Calculated properties

Within r²SCAN, PdZrSc2O (P4/mmm) is found to have a magnitude of CQ(Zr) of 9.33 MHz, a highest-frequency Zr NQR line of 2.80 MHz, a Vzz(O) of 0.81 ×10²¹ V/m², an asymmetry parameter of the electric field gradient at O of 0.00, a magnitude of CQ(O) of 0.501 MHz and a highest-frequency O NQR line of 0.150 MHz.